## NbWMo2S8 [P1], Bi substituting for S (site 6 of 8), 1 in 16
PBE+D3(BJ) results
remark: doubtful: the average over energy may be far from the value at the Fermi level itself, and can even change the other way
D(E) averaged from about 0.4 eV below to about 0.4 eV above EF: 0.246 states/eV per atom

## Si7C [Amm2, #38]
GFN1-xTB (tight binding) results
D(E) averaged from about 0.4 eV below to about 0.4 eV above EF: 0.173 states/eV per atom

## Zr3TiRe8 [P3m1]
r2SCAN results
D(E) averaged from about 0.4 eV below to about 0.4 eV above EF: 0.908 states/eV per atom
ΔH_mix relative to ZrRe2 (P63/mmc) and TiRe2 (P63/mmc): 4.078 meV per atom

## Mo3TaS6Se2 [P3m1, #156]
LDA results
D(E) averaged from about 0.4 eV below to about 0.4 eV above EF: 0.182 states/eV per atom

## Nb2W2S3Se4Te [Cm, #8]
r2SCAN+D3(BJ) results
D(E) averaged from about 0.4 eV below to about 0.4 eV above EF: 0.426 states/eV per atom
ΔH_mix relative to W4S3Se4Te (Cm) and Nb4S3Se4Te (Cm): 0.940 meV per atom

## CoPt2Si6 [Immm, #71]
r2SCAN results
D(E) averaged from about 0.4 eV below to about 0.4 eV above EF: 0.156 states/eV per atom

## TaNb3C2N2 [Pm]
PBE results
D(E) averaged from about 0.4 eV below to about 0.4 eV above EF: 0.482 states/eV per atom

## Ni [Im-3m]
PBEsol results
remark: doubtful
D(E) averaged from about 0.4 eV below to about 0.4 eV above EF: 1.695 states/eV per atom
electron spin polarization in an energy window around EF: -55.14 %

## Ag10NiPdSn4 [Fmm2, #42]
PBEsol results
D(E) averaged from about 0.4 eV below to about 0.4 eV above EF: 0.340 states/eV per atom
ΔH_mix relative to Ag5NiSn2 (Pmm2) and Ag5PdSn2 (Pmm2): 0.028 meV per atom

## GeSi2C2Sn [P3m1, #156], point defect P_C (site 1 of 4), 1 out of 12
PBEsol results
D(E) averaged from about 0.4 eV below to about 0.4 eV above EF: 0.160 states/eV per atom

## AuBiTe4 [P2/m, #10], point defect Vac_Au (q = 0), 24-atom host supercell
LDA results
D(E) averaged from about 0.4 eV below to about 0.4 eV above EF: 0.372 states/eV per atom

## NbPBr [P-6m2], neutral P-on-Nb antisite (next to 6 P), under -0.75% of biaxial strain in the (0001) plane, 24-atom cell
PBE+D3(BJ) results
D(E) averaged from about 0.4 eV below to about 0.4 eV above EF: 0.519 states/eV per atom

## cupric oxide (CuO) [P42/mmc, #131], point defect N_O, dopant: N, 6.25%
PBE results
D(E) averaged from about 0.4 eV below to about 0.4 eV above EF: 0.552 states/eV per atom

## Pb2Pd3As [R-3m, #166], point defect Vac_As (q = 0), 24-atom host supercell
PBE results
D(E) averaged from about 0.4 eV below to about 0.4 eV above EF: 0.511 states/eV per atom

## Hf2Au [I4/mmm, #139], point defect Nb_Hf, dopant: Nb, 25%
RPBE results
D(E) averaged from about 0.4 eV below to about 0.4 eV above EF: 0.806 states/eV per atom

## NbMoS4 [P-6m2, #187]
PBEsol results
D(E) averaged from about 0.4 eV below to about 0.4 eV above EF: 0.361 states/eV per atom